DFT results

Compound & Symmetry & Theory & Calculated minimum direct band gap [eV] \\
\hline
Cu5FeO8 & F-43m & r²SCAN+U & 0.35 \\